Simulation summary

According to r2SCAN+rVV10, Tl2Pu2TiS6 (space group C2/m, monoclinic) has an electron m* (∥ b) of 0.77 m_e, an electron effective mass at 5° from the a axis of 2.0 m_e and an electron effective mass at 5° from the normal to the ab plane of 21 m_e.
According to r²SCAN, AgAu9Sn2 (space group P-1, triclinic) has an average Bader charge of Ag of 0.24 e, an average Bader charge of Au of -0.21 e and an average Bader charge of Sn of 0.83 e.
At the r²SCAN level, CaMgGa3 (space group Cmcm, orthorhombic) shows a n(Ga 4s) per atom summed over filled states of 1.2, a normalized first moment of the occupied Ga 4s projected density of states about EF of -6.62 eV, a n(Ga 4p) per atom summed over filled states of 2.8 and a normalized first moment of the occupied Ga 4p projected density of states about EF of -2.49 eV.
According to r²SCAN, Pd5AuBi (space group P4/mmm, tetragonal) has an average Bader charge of Pd of -0.10 e, an average Bader charge of Au of -0.17 e and an average Bader charge of Bi of 0.65 e.
According to r²SCAN, Ti6Rh7Al16 (space group Fm-3m) has an average Bader charge of Ti of 1.11 e, an average Bader charge of Rh of -4.29 e and an average Bader charge of Al of 1.46 e.
According to r²SCAN, Sc5Cr2C7 (space group Cmmm, orthorhombic) has a Sc 3d PDOS at EF (states/eV/Sc atom) of 0.24, a Cr 3d PDOS at EF (states/eV/Cr atom) of 0.48 and a C 2p PDOS at EF (states/eV/C atom) of 0.068.
According to r²SCAN, SmPt2Ge2 (space group P4/nmm) has a ρλ product along the least favorable axis of 33.0 ×10⁻¹⁶ Ω m².
At the r2SCAN+rVV10 level, AgNb2S4 (space group P3m1, trigonal) shows a color coordinate L* of 65, a CIELAB red-green coordinate a* of 0.00, a b* coordinate in CIELAB colour space of -8 and a metric chroma C*ab of 8.